According to DFT-r2SCAN, a Zn atom (bonded to 4 O at 1.95 to 1.98 Å) in amorphous Ga-Zn oxide (Ga:Zn = 1:2) (defect-free, quenched sample 4) (remark: such values missed their lab check; a learned potential made the glass; the sign means little, as η is near 1) has a ⁶⁷Zn C_Q of 10.5 MHz and a quadrupolar asymmetry parameter ηQ of 0.97.

At the LAK on r²SCAN geometries level, a Zn atom (bonded to 4 O; 3.55 Å from the defect) at an O vacancy (charge 0; the missing O was bonded to 2 In and 1 Ga; nearest metals In at 1.4 Å, In at 2.3 Å, Ga at 2.4 Å, In at 3.1 Å and Zn at 3.2 Å) in InGaZnO4 (amorphous, quench rate = 3 K/ps) (remark: such values missed their lab check; a learned potential made the glass) shows a ⁶⁷Zn C_Q of 18.4 MHz.